DFT results

## tetragonal CuCmOS (space group P4/nmm)
r²SCAN shifted to the HSE06 gap results
refractive index at 589 nm (E ⊥ c): 2.84
index of refraction for c-polarized light (589 nm): 2.70

## orthorhombic GePTe (space group Pnna)
r²SCAN+rVV10 shifted to the HSE06 gap results
index of refraction along a at a wavelength of 589 nm: 3.84
RI at 589 nm (along b): 3.87
index of refraction for c-polarized light (589 nm): 3.52

## tetragonal Ag2PtF6 (space group P42/mnm)
r²SCAN shifted to the HSE06 gap results
refractive index at 589 nm (E ⊥ c): 1.96
index of refraction for c-polarized light (589 nm): 1.92

## orthorhombic K4AtBr3 (space group Cmmm)
r²SCAN shifted to the HSE06 gap + spin-orbit coupling results
index of refraction along a at a wavelength of 589 nm: 1.72
RI at 589 nm (along b): 1.71
index of refraction for c-polarized light (589 nm): 1.72

## orthorhombic Ba2MgHfS5 (space group Cmc21)
r²SCAN+rVV10 shifted to the HSE06 gap results
index of refraction along a at a wavelength of 589 nm: 2.56
RI at 589 nm (along b): 2.53
index of refraction for c-polarized light (589 nm): 2.38

## Gd5As2O10Br (space group C2/m)
r²SCAN shifted to the HSE06 gap results
index of refraction for c-polarized light (589 nm): 2.06
RI at 589 nm (along b): 2.11
refractive index along a* (λ = 589 nm): 2.14

## Na4InRh3O8 (space group R-3m)
r²SCAN shifted to the HSE06 gap results
refractive index at 589 nm (E ⊥ c): 2.35
index of refraction for c-polarized light (589 nm): 2.06

## tetragonal LaBiCu2O2Te2 (space group P4mm)
r²SCAN shifted to the HSE06 gap results
refractive index at 589 nm (E ⊥ c): 3.78
index of refraction for c-polarized light (589 nm): 3.66

## monoclinic C10H12Br4O (space group P21)
r²SCAN+rVV10 shifted to the HSE06 gap results
RI at 589 nm (along b): 1.72
index of refraction at 21° to the a-axis for a wavelength of 589 nm: 1.78
589 nm refractive index for polarization 22° off the c-axis: 1.87

## LaAu3(CN)6·3H2O (space group P63/mcm)
r²SCAN+rVV10 shifted to the HSE06 gap results
refractive index at 589 nm (E ⊥ c): 2.35
index of refraction for c-polarized light (589 nm): 2.13

## KYPo2 (space group R-3m)
r²SCAN shifted to the HSE06 gap + spin-orbit coupling results
refractive index at 589 nm (E ⊥ c): 4.11
index of refraction for c-polarized light (589 nm): 3.29

## monoclinic K2Hg2(SO3)Cl4 (space group P21/m)
r²SCAN shifted to the HSE06 gap results
RI at 589 nm (along b): 1.81
index of refraction at 7° to the a-axis for a wavelength of 589 nm: 1.81
principal refractive index at 589 nm (axis nearly normal to the ab plane): 2.05

## orthorhombic CdTe (space group Pmmn)
r²SCAN+rVV10 shifted to the HSE06 gap results
index of refraction along a at a wavelength of 589 nm: 3.22
RI at 589 nm (along b): 3.35
index of refraction for c-polarized light (589 nm): 3.26
experimental value: CdTe (F-43m): refractive index = 2.67 (at 2000 nm)

## CsTl3(SeO3)2 (space group P-3)
r²SCAN shifted to the HSE06 gap results
refractive index at 589 nm (E ⊥ c): 2.09
index of refraction for c-polarized light (589 nm): 2.02

## tetragonal FrLiMnSe2 (space group I-4m2)
r²SCAN+rVV10 shifted to the HSE06 gap results
refractive index at 589 nm (E ⊥ c): 2.32
index of refraction for c-polarized light (589 nm): 2.19

## CoSe (space group P-3m1)
r²SCAN+rVV10 shifted to the HSE06 gap results
refractive index at 589 nm (E ⊥ c): 5.10
index of refraction for c-polarized light (589 nm): 3.30

## AgIO2F2 (space group Cmcm)
r²SCAN+rVV10 shifted to the HSE06 gap results
index of refraction along a at a wavelength of 589 nm: 1.88
RI at 589 nm (along b): 1.88
index of refraction for c-polarized light (589 nm): 2.02

## orthorhombic Ba2SrSnS4 (space group Imma)
r²SCAN+rVV10 shifted to the HSE06 gap results
index of refraction along a at a wavelength of 589 nm: 2.61
RI at 589 nm (along b): 2.64
index of refraction for c-polarized light (589 nm): 2.61

## trigonal SrOsTeO6 (space group P312)
r²SCAN shifted to the HSE06 gap results
refractive index at 589 nm (E ⊥ c): 2.29
index of refraction for c-polarized light (589 nm): 2.09

## triclinic Y6OsI10 (space group P-1)
r²SCAN+rVV10 shifted to the HSE06 gap results
refractive index for 589 nm light polarised at an angle of 29° to the b-axis: 2.54
index of refraction at 41° to the a-axis for a wavelength of 589 nm: 2.82
589 nm refractive index for polarization 18° off the c-axis: 2.91

## MgCdSe2 (space group R3m)
r²SCAN+rVV10 shifted to the HSE06 gap results
refractive index at 589 nm (E ⊥ c): 2.45
index of refraction for c-polarized light (589 nm): 2.42

## orthorhombic CaSc2O4 (space group Cmcm)
r²SCAN shifted to the HSE06 gap results
index of refraction along a at a wavelength of 589 nm: 2.03
RI at 589 nm (along b): 2.01
index of refraction for c-polarized light (589 nm): 1.99

## rhombohedral CsScSe2 (space group R-3m)
r²SCAN+rVV10 shifted to the HSE06 gap results
refractive index at 589 nm (E ⊥ c): 2.71
index of refraction for c-polarized light (589 nm): 2.52

## NaPbPdO4 (space group C2/c)
r²SCAN shifted to the HSE06 gap results
index of refraction at 32° to the a-axis for a wavelength of 589 nm: 2.48
RI at 589 nm (along b): 2.58
589 nm refractive index for polarization 11° off the c-axis: 3.40